crystal, case, method, remark, result
elementary step CCO* → C2* + O* on O-covered Rh(111) with 7.9 preadsorbed O atoms per nm², cell cross-section 1.01 nm^2, harmonic transition-state theory on rev-vdW-DF2, "this method missed its lab check on clean surfaces' barriers; the layer rearranges into a higher form than its reference, and a lower one may exist; the search may have missed a lower arrangement of the layer", "log10 of the forward rate constant in s⁻¹ (200 °C) -25.3; log10 of the forward rate constant in s⁻¹ (300 °C) -18.9; log10 of the forward rate constant in s⁻¹ (400 °C) -14.3; log10 of the backward rate constant in s⁻¹ (300 °C, per site at unit coverages) 6.2"
splitting of chemisorbed SiBr2I into adsorbed SiBrI and a bromine adatom on Si-terminated C54-type TiSi2(111), -, optB88-vdW//rev-vdW-DF2, the same calculation in rev-vdW-DF2 missed its lab check, activation barrier from the adsorbed reactant 0.16 eV
the reaction HI* → H* + I* on Si-terminated hexagonal MoSi2(10-11), -, harmonic transition-state theory on optB88-vdW//rev-vdW-DF2, the same calculation in rev-vdW-DF2 missed its lab check on barriers; the surface itself rearranges, "log10 of the backward rate constant in s⁻¹ (300 °C, per site at unit coverages) -1.3"
amorphous Si3N4 with 4.3 NH2 and 4.3 NH per nm², "tricarbonyl(2,3-dimethylbutadiene)ruthenium adsorbed on a full inhibitor layer of butanal (bound by butanal → C4H8O*; 0.9 per nm²), 1.16 nm² cell", transition-state theory on optB88-vdW//r2SCAN+rVV10, not checked against measurements; one patch of a glass that a learned potential made; the slab has a lower form; with estimated vibrations, Arrhenius activation energy of molecular desorption (250 °C) 0.87 eV; log10 of the rate constant of molecular desorption in s⁻¹ (150 °C) 8.1; log10 of the rate constant of molecular desorption in s⁻¹ (250 °C) 10.1; log10 of the rate constant of molecular desorption in s⁻¹ (350 °C) 11.4
amorphous 2:2:1 indium-gallium-zinc oxide, "In atom (with a share of the trapped electrons; neighbours O at 2.30, 2.31, 2.53 and 2.61 Å; nearest metal In at 2.99 Å; 3.05 Å from the defect) at interstitial H (charge -1; as a hydroxyl; nearest metals Ga at 2.4 Å, In at 2.4 Å, Zn at 2.5 Å, Zn at 2.7 Å and In at 3.1 Å)", DFT (r2SCAN), "a learned potential made the glass; metals trap two of the electrons, and in HSE06 such forms are almost never as stable as charge +1; includes a lasting rearrangement of the glass", gain of s electrons in the atom's sphere (relative to the same atom without the defect) 0.35
C54 TiSi2(001) / rock-salt TiN(001) junction, "bottom → top, 7:15 surface cells, max. strain 1.5%, θ = 2° between close-packed rows of successive crystals, axes a < b < c", LAK + Landauer transport, the same calculation in r2SCAN missed its lab check on sharp joins of pure metals; an idealized interface; a lower structure may exist, specific resistance 2.08 fΩ m²; mean electron reflection probability (incident from the lower TiSi2) 46.0 %; mean electron reflection probability (incident from the upper TiN) 74.4 %; Landauer conductance per area 0.2893 ×10¹⁵ S/m²
amorphous 3:1:2 indium-gallium-zinc oxide, "O atom (bonded to 2 In and 1 Ga; 3.52 Å from the defect) at an O vacancy (charge +2; the missing O was bonded to 1 In, 1 Ga and 2 Zn; nearest metals Ga at 1.9 Å, In at 2.4 Å, Zn at 2.4 Å, Zn at 2.9 Å and Zn at 3.0 Å)", HSE06 on r2SCAN geometries, such values missed their lab check; a learned potential made the glass; includes a lasting rearrangement of the glass, quadrupole coupling C_Q of ¹⁷O 5.41 MHz
a-InGaZnO4 (cooling rate 270 K/ps), "In atom (bonded to 6 O at 2.10 to 2.21 Å), melt-quench model no. 4, without defects", HSE06 on r2SCAN geometries, "such values missed their lab check, which had only other elements; a learned potential made the glass", quadrupole coupling C_Q of ¹¹⁵In -156 MHz